DFT results

MACE-MPA-0 (machine-learned potential) gives a Pt(Ni) center (12-fold site) in Ni₅SiZr [P4/mmm, #123] (1 in every 20 substituted) an energy of substitution of -0.93 eV.